First-principles data

According to ωB97X-D3(BJ), gaseous LuH (name: lutetium monohydride) has a Hirshfeld charge on the Lu atom of 0.27 e and a Hirshfeld charge on the H atom of -0.27 e. According to B2GP-PLYP-D3(BJ)//ωB97X-D3(BJ), the gas-phase dissociative electron attachment e⁻ + ZrCl2(NMe2)2 → ZrCl2(NMe2) + NMe2⁻ (remark: not checked against measurements) has a thermochemical threshold energy at 0 K of 3.46 eV. According to r2SCAN, Zr-doped polar orthorhombic HfO$_{2}$ (Pca2₁) with Zr on 25% of cation sites (relaxed lattice parameters and positions (zero stress), one Hf$_{24}$Zr$_{8}$O$_{64}$ SQS, no configurational averaging) (remark: not checked against measurements) has a Hill bulk modulus of 219 GPa and a Hill shear modulus of 116 GPa. At the transition-state theory on rev-vdW-DF2//r²SCAN+rVV10 level, MoOCl4 adsorbed on a full inhibitor layer of butanethiol (bound by BuSH → C4H9* + S* + ½ H2; 2.7 per nm²) on pristine W(110) (slab cell with a surface area of 1.48 nm²) (remark: not checked against measurements; the inhibitors move aside, over an unknown barrier; with estimated vibrations) shows a Arrhenius activation energy of molecular desorption (400 °C) of 1.87 eV, a log10 of the rate constant of molecular desorption in s⁻¹ (250 °C) of -0.1, a log10 of the rate constant of molecular desorption in s⁻¹ (400 °C) of 4.0 and a log10 of the rate constant of molecular desorption in s⁻¹ (550 °C) of 6.5. At the transition-state theory on rev-vdW-DF2//r²SCAN+rVV10 level, the reaction O-H* + WF6 → O-WF5* + HF (first ligand exchange) on Ge(100)-(2×1), with one OH and one H on each dimer, and every OH on the same side of the row (1.28 nm² cell) (remark: r2SCAN+rVV10 missed its lab check on barriers) shows a log10 of the rate of crossing the barrier in s⁻¹ (from the gas at 1 Torr, per free site, 100 °C) of 0.3, a log10 of the rate of crossing the barrier in s⁻¹ (from the gas at 1 Torr, per free site, 200 °C) of 0.4, a log10 of the rate of crossing the barrier in s⁻¹ (from the gas at 1 Torr, per free site, 300 °C) of 0.4, a log10 of the rate of crossing the barrier in s⁻¹ (from the gas at 1 Torr, per free site, 400 °C) of 0.5, a log10 of the rate constant of crossing the barrier in s⁻¹ (from the adsorbed state, 100 °C) of 4.5 and a log10 of the rate constant of crossing the barrier in s⁻¹ (from the adsorbed state, 200 °C) of 6.3. At the harmonic transition-state theory on RPBE//rev-vdW-DF2 level, the reaction cyclo[C(CHCH3)CHCHCHCH]* → cyclo[C(CHCH2)CHCHCHCH]* + H* on Al/Ir-terminated IrAl(110) shows a log10 of the forward rate constant in s⁻¹ (200 °C) of 4.6, a log10 of the forward rate constant in s⁻¹ (300 °C) of 5.9, a log10 of the forward rate constant in s⁻¹ (400 °C) of 6.8, a log10 of the backward rate constant in s⁻¹ (300 °C, per site at unit coverages) of 4.2 and a log10 of the reaction probability per collision from the gas (300 °C) of -5.8. At the ωB97M-V//ωB97X-D3(BJ) level, neutral loss of AsH$_{3}$ on electron ionization of gaseous AlH$_{3}$(AsH$_{3}$) (products: AlH$_{3}$⁺ + AsH$_{3}$ + 2 e⁻) (remark: not checked against measurements) shows a thermochemical threshold energy at 0 K of 10.79 eV. According to transition-state theory on HSE06-D3(BJ)//r²SCAN+rVV10, the reaction Hf(NEtMe)4 → Hf(NEtMe)3* + NEtMe* (with further changes of bonds; Hf(NEtMe)4 = tetrakis(ethylmethylamido)hafnium) on hydroxylated m-ZrO$_{2}$($\bar{1}$11) with 4.5 × 10¹⁴ bridging OH/cm² (1.33 nm² slab cell, gas phase at 10 Pa) (remark: r2SCAN+rVV10 missed its lab check on sticking probabilities; a higher saddle may lie on the way; an upper limit; no saddle was found) has a log10 of the reaction probability per collision (250 °C) of 0.0. At the HSE06 on r²SCAN geometries level, a Ga atom (neighbours O at 1.84, 1.86, 1.91 and 1.94 Å; nearest metal Ga at 2.81 Å; 3.99 Å from the defect) at an O vacancy (charge +1; the missing O was bonded to 1 Ga and 2 Zn; nearest metals Ga at 1.8 Å, Zn at 2.6 Å, Zn at 2.8 Å, In at 3.0 Å and Ga at 3.7 Å) in low-density a-InGaZnO$_{4}$ model with ρ = 4.75 g·cm⁻³ (remark: not checked against measurements; a learned potential made the glass; this method's Ga and In couplings were 30 to 70% too small in two measured radicals; the isotropic part lacks core polarization; this form is never the stable one in HSE06) shows an isotropic ⁶⁹Ga hyperfine coupling of 33.6 MHz, a principal ⁶⁹Ga hyperfine value (smallest in size) of 32.2 MHz, a principal ⁶⁹Ga hyperfine value (middle in size) of 33.3 MHz and a principal ⁶⁹Ga hyperfine value (largest in size) of 35.2 MHz. At the optB88-vdW//rev-vdW-DF2 level, the reaction CH2OH* → CH2* + OH* on Si-terminated Mo3Si(110) (remark: the same calculation in rev-vdW-DF2 missed its lab check) shows an activation barrier from the adsorbed reactant of 0.47 eV. At the B2GP-PLYP-D3(BJ)//ωB97X-D3(BJ) level, the gas-phase dissociative electron attachment e⁻ + ZnEt(NiPr2) → ZnEt⁻ + NiPr2 (remark: not checked against measurements) shows a thermochemical threshold energy at 0 K of 2.37 eV. At the harmonic transition-state theory on RPBE//rev-vdW-DF2 level, the formation of CH$_{3}$C(O)CHC(CH$_{2}$)O* + OH* from acac* + O* on the Mo(111) facet (acac: acetylacetonate) shows a log10 of the forward rate constant in s⁻¹ (200 °C, per site at unit coverages) of 4.9, a log10 of the forward rate constant in s⁻¹ (300 °C, per site at unit coverages) of 6.2, a log10 of the forward rate constant in s⁻¹ (400 °C, per site at unit coverages) of 7.1 and a log10 of the backward rate constant in s⁻¹ (300 °C, per site at unit coverages) of 7.1.